Simulation summary

- Zr3Te in P4/mmm: r²SCAN+D3(BJ)-ATM density of states within about 0.2 eV of the Fermi level 0.730 states/eV per atom, mean Fermi velocity 3.856 10⁵ m/s
- tetragonal LaAg3Al intermetallic in I4mm, No. 107, (100) surface, thickness t = 8.6 Å: HSEsol (remark: doubtful) density of states within about 0.2 eV of the Fermi level 0.448 states/eV per atom
- ScAl2 in P6/mmm, (11-20) surface, 8.9 Å film: DFT-PBEsol density of states within about 0.2 eV of the Fermi level 0.612 states/eV per atom
- monoclinic hafnium vanadium tin sulfide (HfV2SnS8) in Pm, No. 6, 2D sheet, number of layers: 1: rVV10 density of states within about 0.2 eV of the Fermi level 0.403 states/eV per atom, spin polarisation near the Fermi level 86.00 %, largest spin moment on one atom 1.018 μB
- Cu2In2Sb in C2/m, (100) surface, 8.6 Å film: optB86b-vdW density of states within about 0.2 eV of the Fermi level 0.509 states/eV per atom
- La2RhSn4 in Amm2, (110) surface, 4.8 Å film: optB88-vdW density of states within about 0.2 eV of the Fermi level 0.611 states/eV per atom
- tetragonal vanadium germanide (VGe2) in I4/mmm, No. 139, (100) surface, thickness t = 6.5 Å: DFT-r2SCAN density of states within about 0.2 eV of the Fermi level 0.639 states/eV per atom
- MgNi4As2 in P42/mnm, (001) surface, 3.7 Å film: r²SCAN+rVV10 density of states within about 0.2 eV of the Fermi level 0.946 states/eV per atom
- TaRuRhGe, (100) film, about 8 Å thick, with Ir for the outermost Rh: DFT-r2SCAN density of states within about 0.2 eV of the Fermi level 0.538 states/eV per atom
- hexagonal scandium gallium aluminum nitride (Sc4GaAlN2) in P-6m2, No. 187: DFT-r2SCAN density of states within about 0.2 eV of the Fermi level 0.522 states/eV per atom
- monoclinic HfTaS3Se in Pm, No. 6: TM density of states within about 0.2 eV of the Fermi level 0.351 states/eV per atom
- cubic palladium phosphide (Pd2P) in Fm-3m, No. 225, (111) surface, thickness t = 13.0 Å: BEEF-vdW (remark: doubtful) density of states within about 0.2 eV of the Fermi level 0.653 states/eV per atom
- (10-10) hexagonal Hf2NiAsP surface in P6_3/mmc, No. 194, thickness t = 9.8 Å: DFT-PBEsol density of states within about 0.2 eV of the Fermi level 0.431 states/eV per atom
- hexagonal lutetium copper silicide (LuCuSi) in P6_3/mmc, No. 194, (11-20) surface, thickness t = 6.1 Å: N12 density of states within about 0.2 eV of the Fermi level 0.805 states/eV per atom
- tetragonal CaMgLa2 intermetallic in P4/mmm, No. 123, (110) surface, thickness t = 5.7 Å: DFT-PBEsol (remark: doubtful) density of states within about 0.2 eV of the Fermi level 1.358 states/eV per atom
- tetragonal Au2Zn2In intermetallic in I4/mmm, No. 139, (100) surface, thickness t = 9.2 Å: DFT-r2SCAN density of states within about 0.2 eV of the Fermi level 0.326 states/eV per atom
- hexagonal YbZnSn intermetallic in P6_3mc, No. 186, (10-10) surface, thickness t = 11.9 Å: r²SCAN+SOC (remark: doubtful) density of states within about 0.2 eV of the Fermi level 4.181 states/eV per atom
- tetragonal Rh3Sn intermetallic in I4/mmm, No. 139, (100) surface, thickness t = 4.0 Å: WC density of states within about 0.2 eV of the Fermi level 1.635 states/eV per atom
- Sc3PdNi2 in P4/mmm: rMS-RPBEl density of states within about 0.2 eV of the Fermi level 0.598 states/eV per atom
- orthorhombic scandium germanide (ScGe) in Pnma, No. 62, (001) surface, thickness t = 5.4 Å: WC density of states within about 0.2 eV of the Fermi level 0.963 states/eV per atom
- (100) tetragonal Ag4TeO5 surface in I4/m, No. 87, thickness t = 12.4 Å: GAM density of states within about 0.2 eV of the Fermi level 0.497 states/eV per atom
- tetragonal Ba2Zn intermetallic in I4/mmm, No. 139: DFT (LDA) density of states within about 0.2 eV of the Fermi level 0.883 states/eV per atom, mean Fermi velocity 4.618 10⁵ m/s
- monoclinic titanium niobium carbide (Ti2NbC) in C2/m, No. 12: r²SCAN+rVV10 density of states within about 0.2 eV of the Fermi level 0.825 states/eV per atom, mean Fermi velocity 3.068 10⁵ m/s
- tetragonal strontium zinc germanide (SrZn2Ge2) in P4/nmm, No. 129, (100) surface, thickness t = 8.7 Å: DFT (LDA) density of states within about 0.2 eV of the Fermi level 0.332 states/eV per atom